Compound; Space group; Case; Method; Remark; Result
cubic Cu4AgRh; #216; -; PBEsol; -; compression modulus 172 GPa
trigonal SnPb2S2Te; #164; at 2 GPa; r²SCAN; -; frequency of the lowest Γ-point optical mode (negative values denote imaginary frequencies) -36.95 cm⁻¹
rhombohedral MoTi3CN3; #160; -; optPBE-vdW; doubtful: it includes the strain energy of another functional's geometry; ΔEf -1.3 eV/atom
rhombohedral Al5Ga2As2Sb5; #160; +2.4% uniaxial strain along [0001], other dimensions held; r²SCAN; without LO-TO splitting; ω_max(Γ) 347 cm⁻¹